Formula & Space group & Case & Theory & Remark & Result \\
\hline
Sr$_2$Zn$_3$O$_5$ & Immm & neutral O vacancy (VO) (site 2 of 3), supercell size: 50 atoms & HSEsol & - & calculated maximum gap around the Fermi energy 1.047 eV; calculated energy gap between occupied and unoccupied states 1.047 eV \\
Ba$_2$SnTe$_3$ & C2/c & (0 0 1) surface plane, 4.5 Å thick film & WC & doubtful: it includes the strain energy of another functional's geometry & surface energy 0.47 J/m² \\
Cr3Al4 & I4/mmm & (100) surface, 4.5 Å film & PBEsol & doubtful & mean nearest-neighbor separation 2.561 Å; slab thickness d between the centres of the outermost atoms 3.406 Å; minimum nearest-neighbour distance 2.396 Å \\
Ti$_2$NbCo$_6$Pt$_3$ & Pm & substitutional Cu on the Pt site (CuPt) (next to 8 Co, 2 Nb and 2 Ti), 1 in every 6 substituted & PBEsol & - & N(E) within ~0.4 eV of E$_F$ 0.889 states/eV per atom; spin polarization near E$_F$ -26.17 %; M$_{tot}$ per cell 5.756 μB; highest spin magnetic moment among all atomic sites 0.739 μB \\
Mg4PbP2As2 & P4/mmm & neutral Pb interstitial, 36-atom cell, from the pure elements & PBEsol & - & E$_{form}$ 1.94 eV \\
SrInB$_2$O$_6$ & R$\bar{3}$ & neutral Sr vacancy (VSr), 40-atom cell, chemical potentials of the pure elements & HSE06 & doubtful: it includes the strain energy of another functional's geometry & E$_{form}$ 12.28 eV \\
Ag$_2$In$_2$SSe$_3$ & C2 & substitutional Sb on the S site (SbS), 1 in every 4 substituted & r²SCAN+D3(BJ) & - & substitution energy 1.99 eV \\
CaPtIn$_5$ & P4/mmm & substitutional Cd on the In site (CdIn) (11-fold site), 1 in every 20 substituted & mBEEF & - & N(E) within ~0.4 eV of E$_F$ 0.316 states/eV per atom \\
Cd$_2$Zn$_2$STe$_3$ & Cm & - & r²SCAN & - & hole conductivity effective mass (directional harmonic mean) 0.263 m0 \\
Cs$_2$HgF$_6$ & Fm$\bar{3}$m & - & SevenNet-0 (machine-learned potential) & - & B$_0$ 11 GPa \\
ZrPbO$_4$ & I4$_1$md & (1 1 0) surface plane, 4.9 Å thick film & TASK & - & ionization potential 7.92 eV \\
Pd3Ag & Cmmm & Zn substituting for Pd (next to 4 Ag and 8 Pd), 1 in 27 & r²SCAN+D3(BJ) & - & substitution energy -1.22 eV \\